First-principles data

[rev-vdW-DF2] BF3* → BF2* + F* on Rh(211): F-B distance in the transition state (breaking bond) = 2.02 Å, magnitude of the transition state's imaginary frequency (rigid slab) = 242 cm-1, net Bader charge on the adsorbate in the transition state = -0.49 e, zero-point correction to the forward barrier = -0.06 eV